| Crystal | Space group | Functional | E_form [eV per atom] |
|---|---|---|---|
| Cs2MnTiS4 | #70 | r2SCAN+rVV10 | -1.51 |
| LaBrCl | #63 | r2SCAN+rVV10 | -2.28 |
| Li3Y2BiSe6 | #12 | r2SCAN | -1.58 |
| ZrFe2P2 | #164 | r2SCAN | -0.78 |
| Na3Rh3PuS8 | #166 | r2SCAN | -1.08 |
| V4W2C3As3 | #15 | r2SCAN | -0.39 |
| Li3Mn4O8 | #12 | r2SCAN+U | -2.10 |
| GaNbVO6 | P42nm | r2SCAN+U | -2.57 |